Simulation summary

compound & case & functional & remark & result \\
\hline
amorphous multicomponent oxide with In, Ga and Zn cations in a mole ratio of 5:1:6 & O atom (bonded to 1 In, 1 Ga and 2 Zn; 2.85 Å from the defect) at interstitial H (charge -1; as H on metal; nearest metals Zn at 1.7 Å, Zn at 1.8 Å, Zn at 2.7 Å, Zn at 3.1 Å and Zn at 3.2 Å) & r²SCAN & such values missed their lab check; a learned potential made the glass; usually not the lowest form at this charge & ¹⁷O QCC (C_Q) 3.36 MHz; quadrupole asymmetry parameter η 0.68 \\
amorphous In-Zn-O with In:Zn = 2:1 & O atom (bonded to 3 In and 1 Zn; 3.57 Å from the defect) at interstitial H (charge +1; as a hydroxyl; nearest metals In at 2.6 Å, Zn at 2.6 Å, In at 2.7 Å, In at 3.1 Å and In at 3.2 Å) & HSE06 on r2SCAN geometries & such values missed their lab check; a learned potential made the glass; includes a lasting rearrangement of the glass & ¹⁷O QCC (C_Q) 2.79 MHz \\
amorphous In-Ga oxide (In:Ga = 1:1) & O atom (bonded to 1 In and 2 Ga; 3.36 Å from the defect) at interstitial H (charge +1; as a hydroxyl; nearest metals In at 2.6 Å, In at 2.7 Å, Ga at 2.8 Å, In at 2.8 Å and Ga at 2.9 Å) & r²SCAN & such values missed their lab check; a learned potential made the glass & ¹⁷O QCC (C_Q) 5.87 MHz; quadrupole asymmetry parameter η 0.26 \\
amorphous multicomponent oxide with In, Ga and Zn cations in a mole ratio of 10:1:1 & O atom (bonded to 3 In and 1 Zn; 3.02 Å from the defect) at interstitial H (charge -1; as a hydroxyl; nearest metals In at 2.6 Å, In at 2.7 Å, In at 2.7 Å, In at 2.8 Å and In at 2.9 Å) & r²SCAN & such values missed their lab check; a learned potential made the glass; it may ionize in a larger cell; metals trap two of the electrons, and in HSE06 such forms are almost never as stable as charge +1 & ¹⁷O QCC (C_Q) -2.85 MHz; quadrupole asymmetry parameter η 0.58 \\
amorphous multicomponent oxide with In, Ga and Zn cations in a mole ratio of 1:2:1 & O atom (bonded to 3 In and 1 Ga at 1.89 to 2.37 Å), sample 1, generated by quenching, no defect introduced & LAK on r2SCAN geometries & such values missed their lab check; a learned potential made the glass & ¹⁷O QCC (C_Q) 4.54 MHz \\
amorphous InGaZnO4 & O atom (bonded to 1 In, 1 Ga and 2 Zn; 3.45 Å from the defect) at an O vacancy holding one H (charge +1; as H on metal; the missing O was bonded to 2 In, 1 Ga and 1 Zn; nearest metals Ga at 1.7 Å, In at 2.4 Å, Zn at 2.6 Å, In at 2.8 Å and Zn at 3.2 Å) & r²SCAN & such values missed their lab check; a learned potential made the glass; the sign means little, as η is near 1 & ¹⁷O QCC (C_Q) 3.16 MHz; quadrupole asymmetry parameter η 0.95 \\
amorphous In-Ga-O with In:Ga = 3:1 & O atom (bonded to 2 In and 2 Ga; 3.31 Å from the defect) at interstitial H (charge -1; as H on metal; nearest metals In at 1.8 Å, In at 2.0 Å, Ga at 3.3 Å, Ga at 3.4 Å and Ga at 3.5 Å) & LAK on r2SCAN geometries & such values missed their lab check; a learned potential made the glass; usually not the lowest form at this charge; includes a lasting rearrangement of the glass & ¹⁷O QCC (C_Q) 3.30 MHz \\
amorphous In-Ga-Zn oxide (In:Ga:Zn = 3:1:2) & O atom (bonded to 2 In and 2 Zn at 1.98 to 2.17 Å), defect-free, quenched sample 2 & LAK on r2SCAN geometries & such values missed their lab check; a learned potential made the glass; the sign means little, as η is near 1 & ¹⁷O QCC (C_Q) 2.99 MHz \\
amorphous multicomponent oxide with In, Ga and Zn cations in a mole ratio of 2:1:2 & O atom (bonded to 2 In, 1 Ga and 1 Zn; to 1 In, 1 Ga and 2 Zn without the defect; 3.28 Å from the defect) at interstitial H (charge -1; as a hydroxyl; nearest metals Ga at 2.4 Å, Zn at 2.4 Å, Zn at 2.6 Å, Zn at 2.7 Å and Zn at 2.9 Å) & r²SCAN & such values missed their lab check; a learned potential made the glass; metals trap two of the electrons, and in HSE06 such forms are almost never as stable as charge +1; includes a lasting rearrangement of the glass & ¹⁷O QCC (C_Q) 3.43 MHz; quadrupole asymmetry parameter η 0.29 \\
amorphous multicomponent oxide with In, Ga and Zn cations in a mole ratio of 1:3:2 & O atom (bonded to 1 Ga and 3 Zn; to 1 Ga and 2 Zn without the defect; 3.53 Å from the defect) at interstitial H (charge +1; as a hydroxyl; nearest metals Zn at 2.2 Å, Zn at 2.4 Å, Ga at 2.4 Å, Zn at 2.5 Å and Zn at 2.5 Å) & HSE06 on r2SCAN geometries & such values missed their lab check; a learned potential made the glass & ¹⁷O QCC (C_Q) 2.96 MHz \\
amorphous In-Ga-O with In:Ga = 2:1 & O atom (bonded to 3 In and 1 Ga at 2.07 to 2.23 Å), sample 2, generated by quenching, no defect introduced & r2SCAN with semicore states & such values missed their lab check; a learned potential made the glass & ¹⁷O QCC (C_Q) -2.13 MHz \\
amorphous multicomponent oxide with In, Ga and Zn cations in a mole ratio of 1:3:6 & O atom (of a hydroxyl; neighbours Ga at 1.85 Å (which has 5 O), Ga at 2.04 Å (5 O); H at 0.982 Å; 0.98 Å from the defect) at interstitial H (charge +1; as a hydroxyl; nearest metals Zn at 2.4 Å, Ga at 2.4 Å, Ga at 2.5 Å, Ga at 2.5 Å and Zn at 2.6 Å) & r²SCAN & such values missed their lab check; a learned potential made the glass; includes a lasting rearrangement of the glass & ¹⁷O QCC (C_Q) 6.59 MHz; quadrupole asymmetry parameter η 0.60 \\
amorphous Ga-Zn oxide (Ga:Zn = 2:1) & O atom (bonded to 2 Ga and 1 Zn at 1.83 to 1.96 Å), defect-free, quenched sample 1 & LAK on r2SCAN geometries & such values missed their lab check; a learned potential made the glass & ¹⁷O QCC (C_Q) 6.08 MHz \\
amorphous multicomponent oxide with In, Ga and Zn cations in a mole ratio of 2:1:1 & O atom (bonded to 2 In and 1 Ga at 1.84 to 2.12 Å), sample 3, generated by quenching, no defect introduced & r2SCAN with semicore states & such values missed their lab check; a learned potential made the glass & ¹⁷O QCC (C_Q) 4.78 MHz \\
amorphous multicomponent oxide with In, Ga and Zn cations in a mole ratio of 4:1:1 & O atom (bonded to 3 In; 2.87 Å from the defect) at an O vacancy (charge +2; the missing O was bonded to 3 In and 1 Zn; nearest metals In at 2.3 Å, In at 2.4 Å, In at 2.4 Å, Zn at 2.7 Å and Ga at 3.6 Å) & r²SCAN & such values missed their lab check; a learned potential made the glass; includes a lasting rearrangement of the glass & ¹⁷O QCC (C_Q) 4.01 MHz; quadrupole asymmetry parameter η 0.70 \\
amorphous In-Zn-O with In:Zn = 5:1 & O atom (bonded to 2 In and 2 Zn; 3.16 Å from the defect) at an O vacancy holding one H (charge -1; as H on metal; the missing O was bonded to 3 In; nearest metals In at 1.9 Å, In at 2.0 Å, In at 2.4 Å, In at 2.7 Å and Zn at 4.0 Å) & LAK on r2SCAN geometries & such values missed their lab check; a learned potential made the glass; the structure isn't a minimum in HSE06; it may ionize in a larger cell; metals trap two of the electrons, and in HSE06 such forms are almost never as stable as charge +1 & ¹⁷O QCC (C_Q) -2.36 MHz \\
amorphous In-Zn-O with In:Zn = 1:5 & O atom (bonded to 2 In and 2 Zn; 2.43 Å from the defect) at an O vacancy (charge +2; the missing O was bonded to 3 In; nearest metals In at 2.1 Å, In at 2.3 Å, In at 2.9 Å, Zn at 2.9 Å and Zn at 3.1 Å) & r²SCAN & such values missed their lab check; a learned potential made the glass; includes a lasting rearrangement of the glass & ¹⁷O QCC (C_Q) 4.25 MHz; quadrupole asymmetry parameter η 0.61 \\
amorphous multicomponent oxide with In, Ga and Zn cations in a mole ratio of 5:1:3 & O atom (bonded to 2 In and 1 Ga; 3.27 Å from the defect) at an O vacancy (charge 0; the missing O was bonded to 3 In and 1 Zn; nearest metals In at 1.7 Å, In at 1.8 Å, In at 2.7 Å, Zn at 2.7 Å and In at 3.6 Å) & LAK on r2SCAN geometries & such values missed their lab check; a learned potential made the glass & ¹⁷O QCC (C_Q) 3.31 MHz \\
amorphous multicomponent oxide with In, Ga and Zn cations in a mole ratio of 2:2:1 & O atom (bonded to 1 In and 2 Ga; 3.40 Å from the defect) at interstitial H (charge +1; as a hydroxyl; nearest metals Ga at 2.3 Å, Ga at 2.5 Å, Zn at 2.6 Å, In at 2.7 Å and Zn at 3.2 Å) & LAK on r2SCAN geometries & such values missed their lab check; a learned potential made the glass & ¹⁷O QCC (C_Q) -2.39 MHz \\
amorphous In-Ga-O with In:Ga = 1:5 & O atom (bonded to 1 In and 2 Ga; 2.67 Å from the defect) at an O vacancy holding one H (charge +1; as H on metal; the missing O was bonded to 3 Ga; nearest metals Ga at 1.8 Å, Ga at 1.8 Å, Ga at 2.2 Å, Ga at 3.5 Å and Ga at 3.9 Å) & HSE06 on r2SCAN geometries & such values missed their lab check; a learned potential made the glass & ¹⁷O QCC (C_Q) 5.87 MHz \\
amorphous multicomponent oxide with In, Ga and Zn cations in a mole ratio of 1:1:2 & O atom (bonded to 1 Ga and 3 Zn; 3.19 Å from the defect) at interstitial H (charge -1; as a hydroxyl; nearest metals Zn at 2.4 Å, Zn at 2.5 Å, Zn at 2.6 Å, In at 2.8 Å and Zn at 3.1 Å) & LAK on r2SCAN geometries & such values missed their lab check; a learned potential made the glass; it may ionize in a larger cell; metals trap two of the electrons, and in HSE06 such forms are almost never as stable as charge +1 & ¹⁷O QCC (C_Q) 3.81 MHz \\
amorphous In-Zn-O with In:Zn = 1:1 & O atom (bonded to 2 In and 2 Zn; 2.97 Å from the defect) at an O vacancy holding two H (charge 0; as two H on metals; the missing O was bonded to 3 In and 1 Zn; nearest metals Zn at 1.9 Å, In at 2.1 Å, In at 2.2 Å, In at 2.7 Å and Zn at 3.2 Å) & r²SCAN & such values missed their lab check; a learned potential made the glass & ¹⁷O QCC (C_Q) -1.66 MHz; quadrupole asymmetry parameter η 0.62 \\
amorphous Ga-Zn-O with Ga:Zn = 5:1 & O atom (bonded to 2 Ga and 1 Zn; to 3 Ga without the defect; 3.89 Å from the defect) at interstitial H (charge +1; as a hydroxyl; nearest metals Ga at 2.5 Å, Ga at 2.5 Å, Zn at 2.5 Å, Zn at 2.5 Å and Ga at 2.6 Å) & LAK on r2SCAN geometries & such values missed their lab check; a learned potential made the glass; includes a lasting rearrangement of the glass; the sign means little, as η is near 1 & ¹⁷O QCC (C_Q) -4.72 MHz \\
amorphous In-Zn oxide (In:Zn = 1:2) & O atom (bonded to 1 In and 3 Zn; 3.88 Å from the defect) at an O vacancy (charge +2; the missing O was bonded to 3 In and 2 Zn; nearest metals Zn at 2.2 Å, In at 2.4 Å, In at 2.4 Å, Zn at 2.4 Å and In at 2.6 Å) & r²SCAN & such values missed their lab check; a learned potential made the glass & ¹⁷O QCC (C_Q) -3.11 MHz; quadrupole asymmetry parameter η 0.15 \\
amorphous In-Ga-Zn oxide (In:Ga:Zn = 2:1:3) & O atom (bonded to 2 In and 2 Zn; 3.46 Å from the defect) at interstitial H (charge +1; as a hydroxyl; nearest metals Zn at 2.4 Å, Zn at 2.4 Å, In at 2.7 Å, In at 2.8 Å and In at 2.8 Å) & r²SCAN & such values missed their lab check; a learned potential made the glass & ¹⁷O QCC (C_Q) -1.40 MHz; quadrupole asymmetry parameter η 0.86 \\
amorphous Ga2O3 & O atom (bonded to 3 Ga; 3.74 Å from the defect) at an O vacancy holding one H (charge -1; as H on metal; the missing O was bonded to 3 Ga; nearest metals Ga at 1.7 Å, Ga at 1.8 Å, Ga at 2.5 Å, Ga at 3.0 Å and Ga at 3.7 Å) & HSE06 on r2SCAN geometries & such values missed their lab check; a learned potential made the glass; metals trap two of the electrons, and in HSE06 such forms are almost never as stable as charge +1 & ¹⁷O QCC (C_Q) 3.31 MHz \\
amorphous In-Ga-Zn oxide (In:Ga:Zn = 3:1:1) & O atom (bonded to 4 In; 2.96 Å from the defect) at an O vacancy holding two H (charge 0; as two H on metals; the missing O was bonded to 3 In; nearest metals In at 2.0 Å, In at 2.2 Å, In at 2.5 Å, Zn at 2.6 Å and In at 3.6 Å) & HSE06 on r2SCAN geometries & such values missed their lab check; a learned potential made the glass & ¹⁷O QCC (C_Q) -2.21 MHz \\